Simulation summary

r²SCAN predicts that Ta [Im-3m] (in shear on (112) along [11-1], other stresses relaxed) has a bond length d of the most stretched Ta–Ta pair at a shear strain of 10.5% of 3.404 Å, a bond length d of the most stretched Ta–Ta pair at a shear strain of 11.4% of 3.415 Å, a bond length d of the most stretched Ta–Ta pair at a shear strain of 12.2% of 3.425 Å, a bond length d of the most stretched Ta–Ta pair at a shear strain of 14% of 3.444 Å, a bond length d of the most stretched Ta–Ta pair at a shear strain of 17.5% of 3.479 Å and a bond length d of the most stretched Ta–Ta pair at a shear strain of 21% of 3.510 Å.